First-principles data

## monoclinic HfO2 in P21/c, Os on Hf's site, charge +2, spin 1, about C1 symmetry, nucleus: O with 1 Os at 2.02 Å and 3 Hf at 2.23 to 2.35 Å, 2.02 Å from the atom with the most spin
HSE results
p-orbital spin population in the atom's PAW sphere: 0.055 electrons